Calculated properties

- H3O⁺-mediated Si–O bond hydrolysis in Si(OH)F2–OSi(OH)3 (SiO2 cluster model) in aqueous solution, 3 additional explicit water molecules, 1 M etchant, associative pathway, not the lowest path found: ωB97M-V/C-PCM//B3LYP-D4 (remark: this method missed its lab check; probably too high, as the hydronium must stay beside the bond) Gibbs free energy barrier at 25 °C (largest rise from the reactants or any preceding minimum) 107.1 kJ mol⁻¹
- aqueous-phase reaction of HF plus H3O⁺ with the aluminum silicate model cluster Al(OH)2(H2O)–OSi(OH)3 that breaks the Al–O bond, extra explicit H2O: 3, etchant: 1 mol/L, preassociated, pathway: metal binds incoming ligand first: ωB97M-V/SMD//B3LYP-D4 (remark: this method missed its lab check; the metal has fewer neighbors than in many solids, so may react far more easily than its film; the metal may hold too few waters; ωB97M-V's barriers on metals are below measured ones; forms with a further bridge, which can be much lower, were left out) Gibbs free energy barrier at 25 °C (largest rise from the reactants or any preceding minimum) 76.7 kJ mol⁻¹, log10(k_Eyring/s⁻¹) per bond at 25 °C with 1 mol/L pre-associated etchant -0.6